α-NiMoO₄, Al substituting for Ni (site 1 of 2), site fraction 1/4; r2SCAN; unit-cell edge length a 9.485 Å; b 8.609 Å; c lattice constant 7.646 Å; avg. dopant–NN distance (6 neighbors) 1.924 Å; relative change in mean atomic volume -2.045 %
Mo₃Te₄ (space group No. 148), P substituting for Te (3-fold site), site fraction 1/16; r2SCAN; unit-cell edge length a 10.29 Å; c lattice constant 11.97 Å; avg. dopant–NN distance (3 neighbors) 2.427 Å; relative change in mean atomic volume -1.406 %
Ni₄Zn (space group No. 166); r2SCAN; volume per atom 11.0 Å³/atom
BaIrSO (space group P21/m); mBEEF (remark: doubtful: it includes the strain energy of another functional's geometry); formation energy from the elements -1.37 eV per atom
MgGa2GeN4 (space group I-42m), (100) surface, 6.9 Å film; HSE06; electron affinity χ 5.77 eV
Hf2PtSe3Te3, Br substituting for Se (site 2 of 3) in a sheet, 1 in 9; HSE06 (remark: doubtful); E_vac − EF 5.13 eV
SrSnS₂ (space group No. 31); r2SCAN; formation energy from the elements -1.44 eV per atom
ZnAg (space group No. 227); HSE06; electronic density of states near the Fermi level (within about 0.4 eV) 0.229 states/eV per atom
Na₆S₂O₉ (space group No. 139); r2SCAN; median energy of optical transitions 12.62 eV
Ba2FeCu3Ga10 (space group Cm); HSE06; electronic density of states near the Fermi level (within about 0.4 eV) 0.271 states/eV per atom; formation energy referenced to the Immm phases of BaFe₂Ga₅ and BaCu₂Ga₅ 77.05 meV atom⁻¹
BaSrCu (space group No. 1), Au substituting for Cu (site 2 of 2), site fraction 1/12; PBEsol; computed energy gap between occupied and unoccupied states 0.000 eV
Rb₂LiAs (space group No. 63), (010) surface plane, 20.5 Å slab; rMS-RPBEl; electron affinity χ 2.21 eV
NaLi2AgI4 (space group I-42m), (100) surface, 13.2 Å film; PET-MAD-S 1.6+D3(BJ) (machine-learned potential); surface energy γ 0.40 J m⁻²
CaGeO3 wollastonite (space group P-1), Bi substituting for Ge (site 2 of 3), 1 in 6; r2SCAN0 (remark: doubtful); computed largest energy gap near the Fermi level 3.429 eV
Sc₂CoSi₂ (space group No. 127), neutral Sc vacancy, 30-atom supercell; r2SCAN; electronic density of states near the Fermi level (within about 0.4 eV) 0.654 states/eV per atom
BaInP (space group Pnma); HSE06 (remark: doubtful: it includes the strain energy of another functional's geometry); formation energy from the elements -0.88 eV per atom